Simulation summary

Calculations on an O atom (bonded to 4 In; 2.68 Å from the defect) at an O vacancy with one H 3.9 Å away (charge +1; as H on metal; the missing O was bonded to 1 In and 3 Zn; the metals nearest to the vacant site are Zn at 2.0 Å, Zn at 2.1 Å, Zn at 2.4 Å, In at 2.5 Å and In at 3.0 Å) in amorphous 3:1:1 indium-gallium-zinc oxide with r2SCAN meta-GGA (remark: not checked against measurements; a learned potential made the glass; without the cell's charged background, about 0.2 eV higher per unit of positive charge; with the core hole its sign may differ) yield an initial-state oxygen 1s core-electron binding energy minus its mean value in the film without defects of 0.29 eV and an initial-state O 1s core-level binding energy shift relative to the same atom in the defect-free structure of 0.04 eV.

Calculations on an O atom (bonded to 2 In and 1 Zn; to 2 In and 2 Zn without the defect; 2.56 Å from the defect) at an O vacancy (charge +2; the missing O was bonded to 4 In and 1 Zn; nearest metals Zn at 2.3 Å, In at 2.4 Å, In at 2.4 Å, In at 2.5 Å and In at 2.8 Å) in amorphous In-Zn oxide (In:Zn = 2:1) with HSE06 on r2SCAN geometries (remark: such values missed their lab check; a learned potential made the glass; includes a lasting rearrangement of the glass) yield a nuclear quadrupole coupling constant C_Q of ¹⁷O of 5.91 MHz.

Calculations on tetragonal (P42/nmc) Hf0.5Zr0.5O2 with La on 6.25% of the cation sites and Cl on 3.12% of the anion sites (stress-free, one quasi-random Hf15Zr15La2O62Cl2 cell) with DFT (PBEsol) (remark: the same calculation in r2SCAN+rVV10 missed its lab check; the tetragonal cell is distorted, and is tetragonal only on average) yield an εr^S (static, mean) of 29.5, an ε_min^S (static, smallest principal value) of 23.7, a middle eigenvalue of the static dielectric tensor at fixed strain of 30.3 and a highest principal static relative permittivity at constant strain of 34.4.

Calculations on the etch step (*N)(*O)2Si(NH2) + HF(g) + NH3(g) → (*N)(*O)2SiF + NH3(g) + NH3(g) (HF replacing NH2, with NH3 as the proton's relay) on amorphous Si2N2O with 1.7 NH2, 3.4 OH and 3.4 NH per nm² (at the Si that starts bonded to O at 1.63, O at 1.64, N at 1.71 and N at 1.72 Å, whose 1.71 Å bond breaks, 1.18 nm² cell) with RPBE//r2SCAN+rVV10 (remark: not checked against measurements; a proton is already shared or passed in the adsorbed state; one patch of a glass that a learned potential made; one site of one small amorphous model; other bonds change too; the surface is metastable, as it has a lower form) yield a co-adsorption energy of the two reactant molecules (negative if bound) of -0.79 eV.

With r2SCAN molecular dynamics, we obtain for a struck S lattice atom in MoS2 (2H polytype, bonded to 3 Mo, 150-atom cell at 0 K, at r2SCAN+rVV10's lattice, kicked along [-0.11 -0.89 1 -0.55], 104° from pointing at a bonded neighbour, on a line that passes 1.1 Å from the S atom 4.7 Å ahead, one trajectory after a recoil of 14.3 eV) a PKA kinetic energy at t = 3.65 fs of 13.69 eV, a PKA kinetic energy at t = 6.15 fs of 12.87 eV, a PKA kinetic energy at t = 8.73 fs of 11.90 eV, a PKA kinetic energy at t = 12.81 fs of 10.38 eV, a PKA kinetic energy at t = 18.71 fs of 8.57 eV and a PKA kinetic energy at t = 26.84 fs of 7.29 eV.

With HSE06 (partly with r2SCAN force constants) + T-matrix and Boltzmann transport, we obtain for Ir on C's site in C [Fd-3m] (charge -1, no free-carrier scattering, 1e20 defects/cm³) (remark: the same calculation in r2SCAN missed its lab check on dopants that give free carriers; from a small supercell, whose images affect the defect strongly; the force constants are rough) an average phonon-defect relaxation rate 1/τ at 4 THz, force-constant change only of 1.5 ns⁻¹, an average phonon-defect relaxation rate 1/τ at 6 THz, force-constant change only of 9.6 ns⁻¹, an average phonon-defect relaxation rate 1/τ at 8 THz, force-constant change only of 45 ns⁻¹, an average phonon-defect relaxation rate 1/τ at 12 THz, force-constant change only of 270 ns⁻¹, an average phonon-defect relaxation rate 1/τ at 16 THz, force-constant change only of 180 ns⁻¹ and an average phonon-defect relaxation rate 1/τ at 24 THz, force-constant change only of 110 ns⁻¹.

Calculations on N on O's site next to a vacancy of Zn in wurtzite ZnO [P63mc] (net spin 2 μB at charge -1 and 1 μB at charge -2) with DD-r2SCAN (remark: one charge is never the lowest (negative U); such values missed their lab check) yield a lattice relaxation energy in charge state -1, starting from the relaxed structure of charge state -2 of 0.76 eV, a SHR in charge state -1, from the geometry of charge state -2 of 26, an effective phonon energy at charge -1, -1/-2 configuration coordinate of 24 meV, a lattice relaxation energy in charge state -2, starting from the relaxed structure of charge state -1 of 1.05 eV, a SHR in charge state -2, from the geometry of charge state -1 of 28 and an effective phonon energy at charge -2, -1/-2 configuration coordinate of 34 meV.

Calculations on CH3CH2I* → CH2CH2I* + H* on Mo(110) already carrying 1.8 × 10¹⁴ CH2CHCHCH2/cm² (1.12 nm² cell) with harmonic transition-state theory on RPBE//rev-vdW-DF2 (remark: the layer has a lower arrangement that the search missed; any barrier to entering the layer is left out; the saddle is mainly another motion than the bond's breaking; further bonds break past the saddle) yield a log10(reaction probability per collision from the gas) at 300 °C, site blocking by the layer ignored of -2.9.

Calculations on the decomposition step of surface-bound cyclic CCH2CH2CCHCH2CHCH to cyclic CCCH2CH2CCHCH2CH plus adsorbed H on Ir(100) with harmonic transition-state theory on RPBE//rev-vdW-DF2 yield a log10 of the rate constant of the forward reaction in s⁻¹ at 200 °C of 11.9, a log10 of the rate constant of the forward reaction in s⁻¹ at 300 °C of 12.2, a log10 of the rate constant of the forward reaction in s⁻¹ at 400 °C of 12.3 and a base-10 logarithm of the per-site reverse rate constant in s⁻¹ at 300 °C and unit coverages of 7.3.

With r2SCAN meta-GGA, we obtain for a Zn atom (bonded to 4 O at 1.91 to 2.08 Å) in amorphous 2:1:3 indium-gallium-zinc oxide (defect-free, quenched sample 6) (remark: such values missed their lab check; a learned potential made the glass) a nuclear quadrupole coupling constant C_Q of ⁶⁷Zn of -12.6 MHz and a quadrupolar asymmetry parameter ηQ of 0.71.

With HSE06-D3(BJ)//r2SCAN+rVV10, we obtain for the reaction P2(g) → P2* (adsorption of a growth species) on bare GaAs(110) surface (1.35 nm² cell) (remark: not checked against measurements) an E_ads (negative for exothermic adsorption) of -1.29 eV.

With DD-r2SCAN, we obtain for the H-Ca pair (H_i–Ca_Al) in α-Al2O3 [R-3c] (in its lowest form at each charge) (remark: not checked against measurements) a charge-state +2 relaxation volume, Fermi level pinned to the valence band edge of 16.9 Å³ and an Ω_rel for q = +2 with EF at the conduction-band minimum of 33.0 Å³.

Calculations on a Ga atom (bonded to 5 O at 1.83 to 2.08 Å) in gallium zinc oxide (amorphous, 1 Ga per 1 Zn) (defect-free, quenched sample 8) with r2SCAN meta-GGA (remark: such values missed their lab check; a learned potential made the glass) yield a ⁷¹Ga NMR quadrupolar coupling parameter C_Q of -21.3 MHz and a quadrupolar asymmetry parameter ηQ of 0.68.

With LAK on r2SCAN geometries, we obtain for gallium-doped ZnTe (F-43m) with a dopant concentration of 2.8×10²⁰ atoms/cm³ (1.56% of the zinc replaced) (periodic array of neutral dopants, at the undoped r2SCAN+rVV10 lattice, no spin-orbit coupling) (remark: not checked against measurements) a computed average position of the spin-majority impurity-derived gap band with respect to the valence band top of 1.60 eV, a computed onset of the in-gap majority-spin impurity band (VBM set to zero) of 1.37 eV, a computed top of the majority-spin in-gap impurity band relative to the VBM of 1.66 eV, an occupancy of the majority-spin in-gap impurity band of 100 %, a dopant (Ga) contribution to the spin-majority defect band in the gap of 30 % and an in-gap IB weight on the NN atoms of Ga (majority spin, ↑) of 50 %.

With r2SCAN meta-GGA, we obtain for an O atom (neighbours Zn at 1.93 Å (which has 4 O), Zn at 2.03 Å (4 O), Zn at 2.11 Å (4 O), In at 2.15 Å (5 O); 2.37 Å from the defect) at an O vacancy with one H 3.5 Å away (charge -1; as H on metal; the missing O was bonded to 1 In and 3 Zn; the metals nearest to the vacant site are Zn at 1.5 Å, Zn at 2.0 Å, Zn at 2.1 Å, In at 2.1 Å and In at 3.5 Å) in indium zinc oxide (amorphous, 1 In per 3 Zn) (remark: not checked against measurements; a learned potential made the glass; it may ionize in a larger cell; metals trap two of the electrons, and in HSE06 such forms are almost never as stable as charge +1; without the cell's charged background, about 0.2 eV higher per unit of positive charge; with the core hole its sign may differ) an initial-state oxygen 1s core-electron binding energy minus its mean value in the film without defects of -0.23 eV and an initial-state O 1s core-level binding energy shift relative to the same atom in the defect-free structure of -0.35 eV.

With DFT (PBEsol), we obtain for the band of the O-C stretch of CH3 bonded to O (the lower in wavenumber of 2 such; one mode per cell) at the reacting site after the step Si-H* + Hf(OMe)4 → Si-Hf(OMe)3* + MeOH on Si(100)-(2×1) with the dangling bond of each dimer atom saturated by H (1.2 nm² cell) (remark: the product may have lower forms) a harmonic frequency ω of 1178 cm-1.